| compound | symmetry | case | functional | remark | result |
|---|---|---|---|---|---|
| Li2MnTeO6 | R3 | - | SCAN+rVV10 | - | largest spin moment on one atom 2.697 μB |
| B3 N2 P1 | Cmcm | - | PET-OMat-S (machine-learned potential) | doubtful: it includes the strain energy of another functional's geometry | energy of mixing from BN and BP in the P63/mmc structure 282.4 meV/atom |
| Cd1 Mg2 Se3 | Cc | phosphorus dopant on a selenium site (site 2 of 3), 1-in-18 replacement | HSE | doubtful: it includes the strain energy of another functional's geometry | substitution energy 3.08 eV |
| Ca2 In1 Zn3 | Cm | - | GGA-PBEsol | - | density of states within about 0.2 eV of the Fermi level 0.484 states/eV per atom; shear modulus (Hill average) 29.14 GPa; Young's modulus (Hill average) 73.31 GPa; Poisson's ratio (Hill average) 0.258; longitudinal speed of sound in a polycrystal 4.226 km/s; transverse speed of sound in a polycrystal 2.413 km/s |
| Ti4 Zn1 | I4/mmm | neutral titanium vacancy (next to 12 Ti), 25-atom host supercell, Ti-rich regime | PET-MAD-S 1.6 (machine-learned potential) | doubtful: it relaxed to a cell whose proportions differ from the given one's by over 8% | formation energy 2.05 eV |
| monoclinic V6C5 | C2/m | neutral V vacancy (site 2 of 2), 33-atom cell | r²SCAN | - | density of states within about 0.4 eV of the Fermi level 0.426 states/eV per atom |
| Ca4 La1 Se5 | - | thin (001)-oriented layer, approx. thickness: 15 Å, orientation: {100} (parent cubic basis) | SG4 | - | calculated band gap 0.00 eV |
| Hf1 Mg4 O8 Sn1 | F-43m | bismuth dopant on a tin site, 1-in-4 replacement | r²SCAN | - | net spin moment of the cell 1 μB; largest spin moment on one atom 0.188 μB |
| Bi2 La1 O6 Sc1 | R3 | cadmium dopant on a bismuth site (site 2 of 2), 1-in-6 replacement | r²SCAN+D3(BJ)-ATM | - | substitution energy 1.02 eV |
| scandium tantalate | Pmn21 | - | HSE | - | volume 19.4 Å³ per atom |
| LaZr2NbO8 | I-4 | neutral La interstitial, 24-atom cell | r²SCAN | - | largest shift of a host atom 0.706 Å |
| Al1 As3 Ga2 | P3m1 | neutral gallium vacancy (site 1 of 4), 36-atom simulation cell | r²SCAN | - | mean outward shift of the defect site's first shell of neighbours -0.180 Å; largest shift of a host atom 0.209 Å |